Calculated properties

Task: estimate the ωB97M-V//r2SCAN+rVV10 result for the etch step (*O)SiF3 + HF(g) → *OH + SiF4(g) (HF breaking the last Si-O back bond, with a neighbouring group of the surface as the proton's relay; once the site has reacted with 1 HF) on SiO2(0001) (α-quartz) with a surface hydroxyl density of 9.7 nm⁻² in the form of geminal silanols (A = 1.44 nm² per surface cell) (remark: r2SCAN+rVV10 missed its lab check on barriers; a higher saddle may lie on the way).
Answer: activation barrier (from the adsorbed state) 1.02 eV, transition-state energy (relative to the separated reactants) 0.52 eV and reverse barrier (from the adsorbed products) 1.10 eV

Q: What does HSE06-D3(BJ)//r2SCAN+rVV10 give for the reaction PH3(g) → PH2* + H* (dissociative adsorption) at the two atoms of one dimer (bare Si and bare Si) on clean Si0.75Ge0.25(001)-(2×1) (lateral cell area of 2.41 nm²) (remark: r2SCAN+rVV10 missed its lab check on barriers; one random arrangement of the alloy)?
A: The activation barrier (from the adsorbed state) is 0.95 eV, the transition-state energy (relative to the separated reactants) is -0.57 eV and the reverse barrier is 1.79 eV.

Q: What does r2SCAN on r2SCAN+rVV10 geometries give for the reaction Si-O + H2O → Si-OH + H-O of one molecule with one Si-O bond in La2Si2O7 glass (one scissile bond (1.59 Å, chosen for a low TS), attacked Si center bound to 4 O, leaving-group O to 1 Si and 2 La at 105° and 141° to the scissile bond) (remark: barely checked against measurements; a learned potential made the glass; other bonds change too; probably about 0.2 eV too low, to judge by coupled cluster on molecules; the search is unsure in glasses with a metal; includes the molecule's move from another atom, where it may react more easily; the attacked bond doesn't fully break; a higher saddle may lie on the way)?
A: The activation barrier (from the molecule's lowest state beside the bond) is 0.72 eV.

Task: estimate the r2SCAN+rVV10 result for the reaction C4H9S* + H2O → BuSH + OH* at a full inhibitor layer of butanethiol (bound by BuSH → C4H9S* + ½ H2; 5.6 per nm²) on bare TiN(100) slab (slab cell with a surface area of 1.78 nm²) (remark: this method missed its lab check on layers' densities and losses; includes a rearrangement of the surface).
Answer: activation barrier (from the adsorbed state) 0.11 eV

Task: estimate the RPBE//r2SCAN+rVV10 result for the reaction Si2H6(g) + H* → SiH3* + SiH4(g) (exchange with a surface group; the molecule's Si atom gives one of its own H atoms to the leaving group, and takes the surface's) at a surface Si atom on H-covered Si(001)-2×1, with one C atom just under the site (lateral cell area of 2.36 nm²) (remark: not checked against measurements).
Answer: activation barrier (from the adsorbed state) 1.61 eV, transition-state energy (relative to the separated reactants) 1.98 eV, reverse barrier (from the adsorbed products) 1.72 eV and overall barrier (largest rise from any state to a later one, desorption included) 1.98 eV

Task: estimate the r2SCAN+rVV10 result for the reaction Si-H* + MoO2Cl2 → Si-Cl* + MoHO2Cl on Si(100)-(2×1), with one H on each dimer atom (1.18 nm² cell) (remark: this method missed its lab check on barriers; a lower, reacted state exists).
Answer: activation barrier (from the adsorbed state) 1.01 eV

Q: What does PBE0-D3(BJ) on r2SCAN+rVV10 geometries give for the reaction Si-O + H2 → Si-H + H-O of one molecule with one Si-O bond in amorphous SiO2 with one OH group to six Si (modelled as Si36O75H6) (at the bond with the lowest transition state found) (remark: barely checked against measurements; the glass is a bond-switching model; probably about 0.2 eV too low, to judge by coupled cluster on molecules)?
A: The activation barrier (from the molecule's lowest state beside the bond) is 2.12 eV.

Q: What does r2SCAN+rVV10 give for the etch step H(g) → H (on the site's own Si), with the surface's Ge-Si parted (the first reaction of H• near the Si-Ge dimer bond of (*Ge)2(*GeH)SiH) on Si0.5Ge0.5(100)-(2×1), with one H on each dimer atom (at a site where one Si atom starts bonded to H at 1.49, Ge at 2.38, Ge at 2.39, Ge at 2.44 Å, 1.22 nm² cell) (remark: this method missed its lab check on barriers; another bond may react more easily; no saddle was found; one random arrangement of the alloy; semilocal DFT tends to lower or remove radicals' barriers)?
A: The activation barrier (from the start of the path) is 0.00 eV.

Q: What does r2SCAN+rVV10 give for the reaction H* + H* → H2(g) (recombinative desorption) at two bonded surface atoms (Ga-H and N-H) on otherwise clean Al0.25Ga0.75N(10-10) (1.29 nm² cell) (remark: this method missed its lab check on barriers; one random arrangement of the alloy)?
A: The activation barrier is 2.49 eV and the reverse barrier (from the adsorbed products) is 0.69 eV.

Q: What does RPBE//r2SCAN+rVV10 give for the etch step *MoCl4 + *Cl → MoCl5(g) (the Mo is an adatom, and takes Cl from the terrace) on Mo(110) with 5.4 Cl/nm² on the terrace (A = 1.12 nm² per surface cell) (remark: not checked against measurements)?
A: The activation barrier is 0.44 eV and the reverse barrier (from the adsorbed products) is 0.59 eV.

Q: What does RPBE//r2SCAN+rVV10 give for the reaction Ga(CH3)3(g) → Ga(CH3)2* + CH3* (dissociative adsorption) at two atoms of one trimer (bare As and bare As) on clean GaAs(111)B-2×2 (1.66 nm² cell) (remark: r2SCAN+rVV10 missed its lab check on barriers)?
A: The activation barrier (from the adsorbed state) is 1.23 eV, the transition-state energy (relative to the separated reactants) is 1.50 eV and the overall barrier (largest rise from any state to a later one) is 1.50 eV.

Task: estimate the ωB97M-V//r2SCAN+rVV10 result for the reaction N-H* + HfCp(NMe2)3 → N-Hf(C5H5)(NMe2)2* + HNMe2 (HfCp(NMe2)3 = (cyclopentadienyl)tris(dimethylamido)hafnium) on amorphous Si3N4 with 4.3 F and 4.3 NH per nm² (1.16 nm² cell) (remark: r2SCAN+rVV10 missed its lab check on barriers; crowded by its periodic images; its edge-sharing tetrahedra may be unusually reactive; one patch of a glass that a learned potential made; other bonds change too; the adsorbed molecule has a nearly broken bond; the slab has a lower form).
Answer: activation barrier (from the adsorbed state) 0.76 eV